First-principles data

When unstrained TiO2 (anatase, I41/amd) is measured, the refractive index is 2.55 (powder). DFT (PBEsol) predicts that anatase (TiO2) (-1% uniaxial strain parallel to [100]) has an onset of the high-absorption region (α ≥ 10/μm) of 3.065 eV, a refractive index at 589 nm of 2.768, an extinction coefficient at 589 nm of 0.000 and a refractive index at 193 nm of 2.233.